Simulation summary

1. LaMoO4 in P21/c, monoclinic, (011) surface plane: r²SCAN ionisation energy 4.4 eV
2. Ca3ZnO4 in P63mc, hexagonal: r²SCAN bulk modulus 95 GPa